According to r2SCAN+D3(BJ)-ATM, Y2Ga2AlInN6 (P1) (P1 order with 57% unlike pairs) has a relative energy vs. the P1 ordering with 71% heteroatomic pairs of 0.467 meV/atom.